We ran r2SCAN on the Ta_Hf–N_i complex in m-hafnium(IV) oxide (remark: Ta_Hf–N_i(-2) can rearrange into a lower defect; Ta_Hf–N_i can rearrange into a lower defect) and found that its metastable charge-state transition level (-/2-) referenced to the VBM is 2.09 eV.